DFT results

1. Cu₂Hf₃Zn₃ (P-62m): DFT (r2SCAN) plasma frequency 3.62 eV, rms Fermi velocity 3.27 ×10⁵ m/s, resistivity times mean free path 12.8 ×10⁻¹⁶ Ω m², lowest plasma frequency 2.39 eV, highest plasma frequency 5.29 eV, resistivity times mean free path along best axis 6.11 ×10⁻¹⁶ Ω m²
2. IrMgRh₂ (Cmmm): DFT (r2SCAN) plasma frequency 6.73 eV, rms Fermi velocity 5.74 ×10⁵ m/s, resistivity times mean free path 6.81 ×10⁻¹⁶ Ω m², lowest plasma frequency 5.85 eV, highest plasma frequency 8.07 eV, resistivity times mean free path along best axis 5.02 ×10⁻¹⁶ Ω m²
3. In₃NiRh₂Sc₃ (P-62m): DFT (r2SCAN) plasma frequency 3.62 eV, rms Fermi velocity 3.87 ×10⁵ m/s, resistivity times mean free path 16.0 ×10⁻¹⁶ Ω m², lowest plasma frequency 3.28 eV, highest plasma frequency 4.22 eV, resistivity times mean free path along best axis 12.9 ×10⁻¹⁶ Ω m²
4. Al₈Fe₄Th (I4/mmm): DFT (r2SCAN) plasma frequency 2.59 eV, rms Fermi velocity 2.78 ×10⁵ m/s, resistivity times mean free path 22.0 ×10⁻¹⁶ Ω m², lowest plasma frequency 2.35 eV, highest plasma frequency 3.01 eV, resistivity times mean free path along best axis 16.6 ×10⁻¹⁶ Ω m²
5. Ti4MoIn3 (P4/mmm): DFT (r2SCAN) plasma frequency 2.56 eV, rms Fermi velocity 2.85 ×10⁵ m/s, resistivity times mean free path 24.3 ×10⁻¹⁶ Ω m², lowest plasma frequency 1.02 eV, highest plasma frequency 3.05 eV, resistivity times mean free path along best axis 17.8 ×10⁻¹⁶ Ω m²
6. AlCo₄Ge (Pmc2₁): DFT (r2SCAN) plasma frequency 3.51 eV, rms Fermi velocity 3.13 ×10⁵ m/s, resistivity times mean free path 15.4 ×10⁻¹⁶ Ω m², lowest plasma frequency 2.77 eV, highest plasma frequency 4.04 eV, resistivity times mean free path along best axis 10.8 ×10⁻¹⁶ Ω m²
7. YbSc2Bi (Cmcm): r²SCAN+rVV10 plasma frequency 1.03 eV, rms Fermi velocity 1.40 ×10⁵ m/s, resistivity times mean free path 71.8 ×10⁻¹⁶ Ω m², lowest plasma frequency 0.58 eV, highest plasma frequency 1.32 eV, resistivity times mean free path along best axis 48.2 ×10⁻¹⁶ Ω m²
8. Rh₂TaTi₃ (P4/mmm): DFT (r2SCAN) plasma frequency 4.26 eV, rms Fermi velocity 4.06 ×10⁵ m/s, resistivity times mean free path 11.7 ×10⁻¹⁶ Ω m², lowest plasma frequency 2.17 eV, highest plasma frequency 4.98 eV, resistivity times mean free path along best axis 8.65 ×10⁻¹⁶ Ω m²
9. Pt₆TaZn (P4/mmm): DFT (r2SCAN) plasma frequency 3.43 eV, rms Fermi velocity 3.75 ×10⁵ m/s, resistivity times mean free path 17.8 ×10⁻¹⁶ Ω m², lowest plasma frequency 3.32 eV, highest plasma frequency 3.48 eV, resistivity times mean free path along best axis 17.4 ×10⁻¹⁶ Ω m²
10. Y2Ru3Ga4 (Fmmm): DFT (r2SCAN) plasma frequency 3.27 eV, rms Fermi velocity 3.65 ×10⁵ m/s, resistivity times mean free path 18.0 ×10⁻¹⁶ Ω m², lowest plasma frequency 2.75 eV, highest plasma frequency 3.67 eV, resistivity times mean free path along best axis 15.4 ×10⁻¹⁶ Ω m²
11. NbRu₄Ti₃ (Pmmm): DFT (r2SCAN) plasma frequency 4.40 eV, rms Fermi velocity 5.86 ×10⁵ m/s, resistivity times mean free path 15.4 ×10⁻¹⁶ Ω m², lowest plasma frequency 3.74 eV, highest plasma frequency 4.73 eV, resistivity times mean free path along best axis 13.4 ×10⁻¹⁶ Ω m²
12. Co₃Ni (Cmmm): DFT (r2SCAN) plasma frequency 7.18 eV, rms Fermi velocity 5.05 ×10⁵ m/s, resistivity times mean free path 6.66 ×10⁻¹⁶ Ω m², lowest plasma frequency 6.95 eV, highest plasma frequency 7.54 eV, resistivity times mean free path along best axis 5.53 ×10⁻¹⁶ Ω m²
13. BrCu₆LuO₈ (Fm-3m): DFT (r2SCAN) plasma frequency 1.28 eV, rms Fermi velocity 2.52 ×10⁵ m/s, resistivity times mean free path 78.1 ×10⁻¹⁶ Ω m², spin polarisation of current 100 %
14. FMn₂O₃ (C2): r²SCAN+U plasma frequency 1.24 eV, rms Fermi velocity 1.83 ×10⁵ m/s, resistivity times mean free path 63.6 ×10⁻¹⁶ Ω m², lowest plasma frequency 0.86 eV, highest plasma frequency 1.52 eV, resistivity times mean free path along best axis 45.2 ×10⁻¹⁶ Ω m²
15. AuBiLa (P6₃/mmc): r²SCAN+rVV10 plasma frequency 0.99 eV, rms Fermi velocity 5.17 ×10⁵ m/s, resistivity times mean free path 277 ×10⁻¹⁶ Ω m², lowest plasma frequency 0.83 eV, highest plasma frequency 1.06 eV, resistivity times mean free path along best axis 254 ×10⁻¹⁶ Ω m²
16. Cr₆GaSi (Pm-3): DFT (r2SCAN) plasma frequency 2.67 eV, rms Fermi velocity 2.89 ×10⁵ m/s, resistivity times mean free path 20.6 ×10⁻¹⁶ Ω m²